crystal	case	theory	remark	total binding energy of the two coadsorbed reactants relative to the free molecules and surface (negative if bound) [eV]	rxn energy (sep. reactants → sep. products, best site found) [eV]
amorphous SiO2 with 4.1 Si-CH3 per nm²	etch step (*O)3Si(CH3) + HF(g) + HF(g) → (*O)2SiF(CH3) + *OH + HF(g) (HF breaking the Si-O back bond, with a second HF as the proton's relay), at the Si that starts bonded to O at 1.62, O at 1.64, O at 1.67 and C at 1.85 Å, whose 1.62 Å bond breaks, 1.45 nm² cell	HSE06-D3(BJ)//r2SCAN+rVV10	not checked against measurements; one patch of a glass that a learned potential made; one site of one small amorphous model	-0.84	-2.06